Computed values

Crystal	Symmetry	Case	Method	Remark	Ionization energy [eV]
CaPdBN	P4/nmm	(100) surface, 13.1 Å film	HISS	-	3.3
CdHgTe2	#14	atomically thin sheet, 3L	r2SCAN+D3(BJ)	-	5.5
LaI3	Cmcm	sheet, 1 layer	HISS	-	7.0
WMoS3Se	#8	atomically thin sheet, 2L	LDA	doubtful	5.9
In5AsSb4	#8	(010) surface plane, slab thickness = 6.8 Å	r2SCAN	-	4.9
Cs2TiF4Cl2	#12	(010) surface plane, slab thickness = 10.3 Å	HISS+SOC	-	8.7
Ga6Te5Se	-	atomically thin sheet	r2SCAN	doubtful	5.3
Pb4SnSe2Te3	#8	(010) surface plane, slab thickness = 6.7 Å	HSE06	-	4.8
SrW2O6	#12	(010) surface plane, slab thickness = 4.4 Å	v2-sregTM	-	6.4
LiTlSe2	#122	(110) surface plane, slab thickness = 4.2 Å	sX-LDA	-	6.4
Ag2TeI4	#87	(101) surface plane, slab thickness = 11.0 Å	SCAN+rVV10	-	5.7
SrAuP	#194	(11-20) surface plane, slab thickness = 8.6 Å	LAK	-	3.7